Calculated properties

HSE06-D3(BJ)//r²SCAN+rVV10 predicts that the etch step (*Ge)GeF3 → *GeF + GeF2(g) (GeF2 leaving; once the site has reacted with 2 F2) on Si0.5Ge0.5(100)-(2×1), with one F on each dimer atom (1.22 nm² cell) (remark: r2SCAN+rVV10 missed its lab check on desorption; one random arrangement of the alloy; other bonds change too) has a ΔEr for forming the separated products of 1.49 eV and an E_des(product) of 0.69 eV.
LAK on r²SCAN geometries predicts that InAlP2 (P-4m2) doped with beryllium to 6.8×10²⁰ cm⁻³ (6.25% of the aluminum sites) (ordered alloy, periodic array of neutral dopants, at the undoped r2SCAN lattice, no spin-orbit coupling) (remark: the same calculation in HSE06 missed its lab check) has an optical effective mass along c of the undoped host in the rigid-band approximation at the same hole concentration of 0.775 m_e and an optical effective mass perpendicular to the c axis of the undoped host in the rigid-band approximation at the same hole concentration of 0.668 m_e.
G0W0@ωB97X-D3(BJ)//ωB97X-D3(BJ) gives gaseous ReF3 (name: rhenium trifluoride) (remark: not checked against measurements) a BE of occupied level 7 (levels counted from the highest, degeneracies grouped) of 17.9 eV and a BE of occupied level 8 (levels counted from the highest, degeneracies grouped) of 37.3 eV.
r²SCAN predicts that a F(i)-Si(Ge) pair in diamond-cubic germanium (No. 227) (in its lowest form at each charge) has a lowest eigenvalue of the elastic dipole tensor in charge state -1, with the Fermi level at the VBM (positive for lattice expansion) of -0.1 eV, an elastic dipole tensor, middle principal component, q = -1, EF at VBM, positive if the defect expands the lattice of 2.9 eV and a maximum principal elastic dipole, charge -1, EF − E_VBM = 0 (positive for expansion) of 2.9 eV.
r²SCAN predicts that an In atom (bonded to 6 O; 2.63 Å from the defect) at interstitial H (charge +1; as a hydroxyl; nearest metals Ga at 2.3 Å, In at 2.6 Å, In at 2.8 Å, Ga at 3.1 Å and In at 3.2 Å) in amorphous InGaZnO_x (In/Ga/Zn molar ratio 2/1/1) (remark: not checked against measurements; a learned potential made the glass; includes a lasting rearrangement of the glass; without the cell's charged background, about 0.2 eV higher per unit of positive charge; with the core hole its sign may differ) has an initial-state indium 1s core-electron binding energy minus its mean value in the film without defects of -0.08 eV and an initial-state In 1s core-level binding energy shift relative to the same atom in the defect-free structure of 0.19 eV.
HSE06 predicts that Hg on Al's site in α-Al2O3 (R-3c) (charge 0, spin 1/2, about C1 symmetry, nucleus: O with 4 Al at 1.84 to 2.00 Å, 6.01 Å from the atom with the most spin) has a ¹⁷O A_iso of -6.65 MHz, an axial component of the ¹⁷O hyperfine tensor, (A∥ − A_iso)/2 of -3.74 MHz, a ¹⁷O quadrupolar coupling constant CQ of 2.16 MHz, a quadrupolar asymmetry parameter ηQ of 0.75, a net spin within the atom's Voronoi cell of 0.021 electrons and a s-orbital spin population in the atom's PAW sphere of 0.001 electrons.
r²SCAN on HSE06 geometries gives a H(i)-Se(As) pair in zinc blende gallium arsenide (No. 216) (charge +1, spin 1/2, about C3v symmetry, nucleus: As with 4 Ga at 2.44 to 2.45 Å, 8.56 Å from the atom with the most spin, mean of 3 alike) (remark: this charge is never the stable one; the isotropic part lacks core polarization; in a test radical the isotropic part was over 25% off the all-electron value) an A_iso(⁷⁵As) of 22.7 MHz and a ⁷⁵As anisotropic hyperfine constant b (A∥ = a + 2b) of 4.51 MHz.
r²SCAN ΔSCF on r²SCAN+rVV10 geometries predicts that an O atom (in C11H10Co2O5; bonded to C, and to 2 Mo of the surface) of the adsorbed product of the step CCTBA → CO* + C11H10Co2O5* (CCTBA dissociates at its Co-C bond) on bare Mo(110) (coverage 0.89 per nm²) (remark: not checked against measurements; the product may have lower forms) has a ΔEB(O 1s) + Φ(adsorbate-free surface), relative to gaseous Co2(CO)6(HC≡CtBu), O bonded to C of -3.61 eV, an initial-state part of the O 1s shift (relative to O bonded to C in gaseous CCTBA, after adding the adsorbate-free surface's work function) of -0.58 eV and a final-state (screening) part of the O 1s shift (relative to O bonded to C in gaseous CCTBA, after adding the adsorbate-free surface's work function) of -3.03 eV.
RPBE//r²SCAN+rVV10 gives the reaction Ni(NH3)* + NH3(g) → Ni(NH3)2* at a top Ni atom (originally bonded to 5 F) on NiF2(110) surface (1.20 nm² cell) (remark: not checked against measurements) a ligand-uptake reaction energy of 0.01 eV.
r²SCAN on HSE06 geometries gives Os(In) in bixbyite indium oxide (No. 206) (charge +1, spin 1, on the In site with 6 O at a mean 2.18 Å, about Ci symmetry, nucleus: In with 6 O at 2.12 to 2.22 Å, 3.83 Å from the atom with the most spin, mean of 4 alike) a CQ(¹¹⁵In) of -118 MHz and a net spin within the atom's Voronoi cell of 0.001 electrons.
ωB97M-V//ωB97X-D3(BJ) gives the gas-phase dissociative ionization e⁻ + Mg(NHMe)(NEtMe) → Mg(NEtMe)⁺ (rearranged) + NHMe + 2 e⁻ (remark: not checked against measurements) a thermodynamic threshold (T = 0 K) of 9.78 eV.
HSE06 on r²SCAN+rVV10 geometries gives As-substituted zinc blende Al0.67Sc0.33N (4.17% of anion sites) (stress-free, one quasi-random Al32Sc16N46As2 cell) (remark: not checked against measurements) a ΔE vs. wurtzite (B4) of 105.0 meV per formula unit.
r²SCAN+rVV10//rev-vdW-DF2 predicts that the dissociation of adsorbed NH3 into adsorbed NH2 and H on F-precovered Rh(111) (11.9 F atoms per nm²) (1.01 nm² cell) (remark: not checked against measurements; the layer rearranges into a higher form than its reference, and a lower one may exist; the slab's lower magnetic state isn't used) has a reaction energy for separately adsorbed reactants and products of 2.02 eV.
LDA on r²SCAN+rVV10 geometries gives a short-circuited Au(001)/PbTiO3(001)/Au(001) capacitor with a tetragonal P4mm film (16 cation planes thick, ending in TiO2 below and PbO above, fcc Au strained to fit the film, abrupt single-domain model, polarized toward the top interface) (remark: not checked against measurements; the electrode is strained by up to 5.7%; a band edge may be pinned at the Fermi level) an out-of-plane electric field Ez inside the film (negative if antiparallel to P) of -2.3 MV/cm.
HSE06 on r²SCAN geometries predicts that a Ga atom (bonded to 4 O at 1.82 to 1.92 Å) in amorphous InGaZnO_x (In/Ga/Zn molar ratio 1/3/2) (defect-free, quenched sample 8) (remark: such values missed their lab check; a learned potential made the glass) has a ⁷¹Ga NMR quadrupolar coupling parameter C_Q of 21.4 MHz.
PBEsol predicts that a Si monomer on W(211) (remark: the same calculation in r2SCAN+rVV10 missed its lab check on barriers) has a lowest-barrier direction's hop activation energy of 0.600 eV, a ΔE_hop, second easiest direction of 1.863 eV and an activation energy for adatom exchange with a surface atom of 2.303 eV.
r²SCAN on HSE06 geometries gives a W(Hf)-Al(Zr) pair in ordered Hf0.5Zr0.5O2 (No. 7) (polar orthorhombic phase, Hf and Zr in alternate (001) planes, charge -3, spin 1, about C1 symmetry, nucleus: Al with 6 O at 1.83 to 2.09 Å, part of the defect, 3.66 Å from the atom with the most spin) (remark: the isotropic part lacks core polarization) a ²⁷Al Fermi contact coupling A_iso of 14.7 MHz and a ²⁷Al anisotropic hyperfine constant b (A∥ = a + 2b) of 0.89 MHz.
HSE06 on r²SCAN geometries gives a Zn atom (with a share of the trapped electrons; neighbours O at 1.90, 2.02 and 2.09 Å; nearest metal Ga at 2.46 Å; 1.81 Å from the defect) at an O vacancy with one H 2.1 Å away (charge -1; as H on metal; the missing O was bonded to 1 Ga and 3 Zn; the metals nearest to the vacant site are Ga at 1.5 Å, Zn at 1.7 Å, Zn at 1.8 Å, Zn at 2.0 Å and Zn at 3.3 Å) in amorphous InGaZnO_x (In/Ga/Zn molar ratio 1/1/2) (remark: such values missed their lab check; a learned potential made the glass; it may ionize in a larger cell; metals trap two of the electrons, and in HSE06 such forms are almost never as stable as charge +1; the sign means little, as η is near 1) a C_Q(⁶⁷Zn) of -21.9 MHz and a ηQ of 0.92.
transition-state theory on r²SCAN-D4//PBE0-D3(BJ) predicts that the gas-phase reaction Co(Me-amd)3 + H2O → Co(OH)(Me-amd)2 + HMe-amd (Me-amd: N,N'-dimethylacetamidinato) (remark: not checked against measurements; the saddle lies below the separated products; the program warned about an electronic state; the products need a change of spin; the barrier from the reactants' complex may be much higher) has a log10 of the reaction frequency per molecule (s⁻¹) in 100 Pa of co-reactant at 200 °C of -1.9, a log10 of the reaction frequency per molecule (s⁻¹) in 100 Pa of co-reactant at 300 °C of -1.0 and a log10 of the reaction frequency per molecule (s⁻¹) in 100 Pa of co-reactant at 400 °C of -0.4.
G0W0@ωB97X-D3(BJ)//ωB97X-D3(BJ) predicts that gaseous ZnF(acac) (name: (acetylacetonato)fluorozinc) (remark: not checked against measurements) has a BE of occupied level 26 (levels counted from the highest, degeneracies grouped) of 33.5 eV.
ωB97M-V//ωB97X-D3(BJ) gives the gas-phase dissociation SbCl2(NHtBu)⁻ → SbCl2⁻ + NHtBu (remark: not checked against measurements; a ground state's spin is unsure) a ΔE of dissociation at 0 K of 2.30 eV.
TASK predicts that an interface-adjacent H interstitial at the coherent Al0.5Ga0.5N/GaN(0001) heterointerface (0.1 Å into the Al0.5Ga0.5N from interface 2, the N face, (000-1), of GaN against Al0.5Ga0.5N, bonded to 1 Ga + 1 N at charge +1, bonded to 2 Al + 1 Ga at charge -1) (remark: one site in one model; shallow levels aren't counted) has a q(EF = E_VBM), GaN of 1 e and a lowest-energy charge state with the Fermi level at the GaN CBM of -1 e.
r²SCAN on HSE06 geometries predicts that Ga on Al's site next to a vacancy of Al in wurtzite AlN (P63mc) (charge -2, spin 1/2, about Cs symmetry, nucleus: Al with 4 N at 1.86 to 1.90 Å, 1.86 Å from the atom with the most spin, mean of 2 alike) (remark: the isotropic part lacks core polarization) has a ²⁷Al Fermi contact coupling A_iso of -28.9 MHz and a ²⁷Al anisotropic hyperfine constant b (A∥ = a + 2b) of 0.99 MHz.
binary-encounter-Bethe (BEB) theory on G0W0 levels//ωB97X-D3(BJ) gives gaseous SiH2(py) (name: dihydrido(pyridine)silicon) (remark: not checked against measurements) a total EI cross section (8 eV) of 0.479 Å², a total EI cross section (10 eV) of 1.44 Å², a total EI cross section (12 eV) of 2.65 Å², a total EI cross section (15 eV) of 4.88 Å², a total EI cross section (20 eV) of 8.69 Å² and a total EI cross section (30 eV) of 14.0 Å².